Within r²SCAN ΔSCF on r²SCAN+rVV10 geometries, an N atom (in H3N2Ru; bonded to H, N and Ru; accepting an H bond from O) of the adsorbed product of the step O-Ru(C5H5)* + N2H4 → O-Ru(NHNH2)* + CpH (earlier: RuCp2 binds at O-H and loses Cp as CpH) on (101)-oriented α-cristobalite SiO2 with a single-silanol surface concentration of 4.9 × 10¹⁴ cm⁻² (surface coverage 0.61 nm⁻²) (remark: not checked against measurements; the product may have lower forms) is found to have a ΔBE(N 1s) vs. N bonded to 2 H and N in N2H4(g) of -0.62 eV, an initial-state N 1s binding energy shift with respect to N bound to 2 H and another N in gaseous N2H4 of 1.54 eV and a ΔBE_final-state(N 1s) vs. N bonded to 2 H and N in N2H4(g) of -2.16 eV.